Calculated properties

compound	system	theory	remark	result
otherwise H-covered Si(001)-(2×1) with SB steps (rebonded)	reaction SiHCl3(g) → SiCl3* + H* (dissociative adsorption) at the two atoms of the upper terrace's last dimer (bare Si and bare Si), 4.73 nm² surface cell	rev-vdW-DF2//r2SCAN+rVV10	r2SCAN+rVV10 missed its lab check on barriers	activation barrier from the adsorbed state 0.37 eV; saddle-point energy relative to the separated reactants 0.03 eV; reverse reaction barrier 2.31 eV; overall reaction barrier, maximum energy rise from any state to a subsequent state 0.37 eV
one N atom replacing one O atom in amorphous In-Zn oxide (In:Zn atomic ratio 1:2)	on a fourfold O site with Zn (1.96, 2.03 Å) and In (2.06, 2.46 Å) neighbors in the pristine host, Fermi energy at the conduction band edge, with respect to ½N₂ and ½O₂	r2SCAN meta-GGA	a learned potential made the glass; not checked against measurements, and a related check on crystals missed; one site in one model	E_f (q = +1) 4.96 eV; E_f (q = -1) 4.11 eV
Al-substituted Si₃Ge (P-4m2, 0.694% of Si atoms replaced, dopant density 2.5×10²⁰ cm⁻³)	ordered alloy, periodic array of neutral dopants, site beside 2 Si and 2 Ge, at the undoped r2SCAN lattice, site symmetry mm2, no spin-orbit coupling	r2SCAN meta-GGA	not checked against measurements; another form is close in energy, and other methods may prefer it	ε_v − ε_F for the undoped host with a jellium background at matched hole concentration 0.147 eV
bare Ir(111)	Al atom (bonded to 2 Cl and C, and to 3 Ir of the surface) of intact adsorbed AlMeCl2, coverage 0.98 per nm²	PBEsol ΔSCF on r2SCAN+rVV10 geometries	its lab check passed, but had no case like this; its calibration, in a metal, may not carry over	Al 2p3/2 BE (vs. E_F, one-point calibration to experiment) 73.41 eV
interfacial Si vacancy (V_Si) at SiO₂/Si(001), model 3	depth 8.8 Å in Si (interface 2), site coordinated by 4 Si	HISS	one site in one model; a nearby site is lower; a lower state of another sort isn't counted; the defect moves or rebonds away from this site; the carrier is trapped on other atoms nearby; the same calculation in HSE06 missed its lab check	effective correlation energy U (negative for negative-U behavior), charge state -1 0.53 eV
GaAs	Ba_Ga center, charge state -1, Ba relaxed off-center	r2SCAN meta-GGA	rough, as an atom is too loosely held to be harmonic	on-site spring constant k_min of barium in the most compliant direction 4.4 eV/Å²; on-site force constant of Ba along the intermediate principal axis 4.4 eV/Å²; Ba self-force constant along the stiffest principal axis 10.8 eV/Å²
In-Ga-Zn oxide (amorphous, 3:1:2 metal atomic ratio)	O atom (bonded to 2 In and 2 Zn; 3.61 Å from the defect) at an O vacancy (charge +2; the missing O was bonded to 2 In and 2 Zn; nearest metals Zn at 1.9 Å, In at 2.2 Å, In at 2.3 Å, Zn at 2.5 Å and In at 3.6 Å)	r2SCAN meta-GGA	not checked against measurements; a learned potential made the glass; without the cell's charged background, about 0.2 eV higher per unit of positive charge; with the core hole its sign may differ	initial-state O 1s core-level shift (CLS) from the mean O binding energy in the defect-free film -0.10 eV; ΔE_B(O 1s, initial state) with respect to the same site in the defect-free cell -0.01 eV
a-HfO₂ (6.7 OH/nm²)	diethyl disulfide adsorbed, cell footprint 1.19 nm², gas pressure set to 10 Pa	transition-state theory on ωB97M-V//r2SCAN+rVV10	not checked against measurements; one patch of a glass that a learned potential made	log10(θ) at adsorption-desorption equilibrium for the intact molecule, 250 °C, reactions ignored -1.2
amorphous In-Ga oxide (In:Ga = 2:1)	O atom (bonded to 1 In and 2 Ga; 3.87 Å from the defect) at interstitial H (charge -1; as a hydroxyl; nearest metals In at 2.5 Å, Ga at 2.5 Å, In at 2.6 Å, In at 2.6 Å and In at 2.9 Å)	r2SCAN meta-GGA	such values missed their lab check; a learned potential made the glass; it may ionize in a larger cell; metals trap two of the electrons, and in HSE06 such forms are almost never as stable as charge +1; includes a lasting rearrangement of the glass	¹⁷O quadrupole coupling C_Q (eQV_zz/h) 4.23 MHz; quadrupolar asymmetry 0.64
GaCl₃ on clean CoSi₂(111) with a Si-Co-Si trilayer termination	coverage 0.91 per nm², reacted: split into GaCl2 (on Co and Si) and Cl (on Co and Si), 1 Ga-Cl bond opened	rev-vdW-DF2	not checked against measurements; counts from the monomer, though the vapour can be largely dimers; other products may be lower	reactive adsorption energy relative to the gas-phase molecule (negative = exothermic) -2.16 eV
reaction SiCH2CHCH2* → CH2CHCH2* + Si* on Si-terminated MnP-type RhSi(011) (axes b < a < c)	-	optB88-vdW//rev-vdW-DF2	the same calculation in rev-vdW-DF2 missed its lab check; no saddle was found on the path	proposed-path barrier height above the adsorbed initial state 0.24 eV
an extra W atom in amorphous WN	relaxed from the largest voids, mean over sites	PBEsol on r2SCAN geometries	not checked against measurements; a learned potential made the glass	E_sol (ref. bulk W) 0.21 eV
gas-phase reaction TiF4(thf) → TiF4 + THF	thf: tetrahydrofuran	a collision-limit estimate on ωB97M-V//PBE0-D3(BJ)	not checked against measurements	log10(k∞,max/s⁻¹) at 200 °C 10.3; log10(k∞,max/s⁻¹) at 300 °C 11.7; log10(k∞,max/s⁻¹) at 400 °C 12.6
monoclinic HfO₂(001) sandwiched between TiN(111) electrodes	O atom (bonded to 2 Hf at 2.11 to 2.36 Å and 3 Ti at 2.12 to 2.38 Å; 1.4 Å outside the electrode's outer plane) in a stack	PBEsol ΔSCF on r2SCAN geometries	atoms' shifts narrowly missed their lab check; one small model of the interface; the shift's zero is unsure by a few tenths of an eV	O 1s core-level shift with respect to the mean binding energy 3–5.5 Å from the metal in m-HfO₂(001) 0.16 eV; oxygen 1s chemical shift excluding final-state screening, referred to the average photoemission line in monoclinic-phase HfO₂(001) between 3 and 5.5 Å from the metal 0.73 eV; contribution of final-state effects to the oxygen 1s core-level shift, measured from the mean line of atoms lying 3 to 5.5 Å from the metal in monoclinic HfO₂(001) -0.57 eV
bare alpha-Al₂O₃(0001)	reaction Al(acac)* + Hacac(g) → Al(acac)2* + H* (on O) at a top Al atom (originally bonded to 3 O), 1.37 nm² surface cell	HSE06-D3(BJ)//r2SCAN+rVV10	not checked against measurements; a state may be metastable; crowded by its periodic images	reaction energy ΔE for taking up the ligand -2.64 eV
Si_3≡Si• defect near the interface of the HfO₂/SiO₂/Si(001) stack	0.4 Å into the Si from interface 1, the upper (001) face of Si against SiO2, total charge +1, reaction: Si-H + H in a bond of the channel → bare Si + H2	HSE06 hybrid DFT	one path at one site in one model; this method missed its lab check	energy of the initial state with respect to a lone neutral dangling bond, a free H₂ molecule and a hole at the Si VBM -0.42 eV; ΔE_TS relative to a lone neutral dangling bond, H₂ gas and a hole at E_v of Si 0.44 eV; E_final − [E(isolated DB⁰) + E(H₂, gas) + E(h⁺ at Si VBM)] -0.02 eV